| formula | space group | functional | bulk modulus B [GPa] |
|---|---|---|---|
| MgSc2 | Cmcm | r2SCAN+rVV10 | 52 |